Calculated properties

(11-1) ThHfO4 surface (P2/c), against: InP by band alignment (HSE06, as a correction to r2SCAN) -> barrier for electrons from InP by HSE06 2.90 eV, barrier for holes from InP by HSE06 2.09 eV, limiting barrier from InP by HSE06 at the most stable face 2.09 eV